DFT results

Q: What does DFT (r2SCAN) give for the Zn(Al) defect in MnAl2Si (space group P63/mmc, hexagonal) (1 in 16)?
A: The lattice constant a is 3.963 Å, the lattice constant c is 7.970 Å, the mean distance from the doped site to its 11 nearest neighbours is 2.649 Å and the change in volume per atom is -0.028 %.